Computed values

## Mg-Pt-Sn compound Mg2PtSn2 (P-1)
r²SCAN results
mean interband ε2 from 800 to 2500 nm: 27

## V-Ni-Au compound V2NiAu (P4/mmm)
r²SCAN results
mean interband ε2 from 800 to 2500 nm: 49

## Sc-Hf-Rh compound ScHfRh (P4/nmm)
r²SCAN results
mean interband ε2 from 800 to 2500 nm: 33

## PrOsPO (P4/nmm)
r²SCAN results
mean interband ε2 from 800 to 2500 nm: 3.1

## Y2ZrAl (Imm2)
r²SCAN results
mean interband ε2 from 800 to 2500 nm: 34

## barium calcium zinc germanide (BaCaZn2Ge2) (P-3m1)
r²SCAN results
mean interband ε2 from 800 to 2500 nm: 11

## calcium platinum germanide (Ca2PtGe) (Amm2)
r²SCAN results
mean interband ε2 from 800 to 2500 nm: 11

## praseodymium osmium silicide (PrOs2Si2) (I4/mmm)
r²SCAN results
mean interband ε2 from 800 to 2500 nm: 21

## La-Ag-Bi compound LaAg2Bi2 (Cmcm)
r2SCAN+rVV10 results
mean interband ε2 from 800 to 2500 nm: 24

## Ca-Mg-Ga compound Ca3Mg4Ga4 (Immm)
r²SCAN results
mean interband ε2 from 800 to 2500 nm: 25

## Y-Hf-Zn compound YHfZn17 (R3m)
r²SCAN results
mean interband ε2 from 800 to 2500 nm: 45

## magnesium palladium antimonide (MgPd2Sb) (P63/mmc)
r²SCAN results
mean interband ε2 from 800 to 2500 nm: 14